DFT results

ordered CaSe₀.₈Te₀.₂ (I4/m) by r²SCAN => harmonic mean of the directional hole effective masses 0.421 mₑ
BaBi (P6̄m2) by MVS => harmonic mean of the directional hole effective masses 0.630 mₑ
RbBTiO₄ (F4̄3m) by GGA-PBEsol (remark: doubtful) => harmonic mean of the directional hole effective masses 1.538 mₑ
RbNa₂Sc₃S₆ (Cm) by GGA-PBEsol (remark: doubtful) => harmonic mean of the directional hole effective masses 0.539 mₑ
GaBP₂ (P3m1) by r²SCAN => harmonic mean of the directional hole effective masses 0.319 mₑ
ZnPbP₂ (I4̄2d) by HSE => harmonic mean of the directional hole effective masses 0.104 mₑ
TiAs2O6Cl2 (P-3) by r2SCAN+D3(BJ) (remark: doubtful) => harmonic mean of the directional hole effective masses 3.432 mₑ
In₅AlP₃As₃ (P3m1) by SCAN => harmonic mean of the directional hole effective masses 0.128 mₑ
ordered Sr₂.₅Ca₁.₅RuN₄ (P1) by MS0 (remark: doubtful: the gap is so narrow that the bands may be inverted) => harmonic mean of the directional hole effective masses 1.706 mₑ
Zr₃PbO₈ (I4̄2m) by AM05 (remark: doubtful) => harmonic mean of the directional hole effective masses 1.902 mₑ
Cu₂GaBS₄ (I4̄2m) by MVS => harmonic mean of the directional hole effective masses 0.529 mₑ
LiCuSc2S4 (I-42m) by HSE12 (remark: doubtful) => harmonic mean of the directional hole effective masses 2.116 mₑ
CrSnO₄ (P2₁3) by r2SCAN+rVV10 => harmonic mean of the directional hole effective masses 2.180 mₑ
CsMgBiBr6 (P312) by SOGGA (remark: doubtful) => harmonic mean of the directional hole effective masses 5.998 mₑ
Tl₃FBr₂ (Immm) by LDA (VWN) => harmonic mean of the directional hole effective masses 0.512 mₑ
FeAs₂O (Pmc2₁) by r2SCAN+rVV10 => harmonic mean of the directional hole effective masses 3.987 mₑ, largest single-site spin moment (m_max) 3.179 μB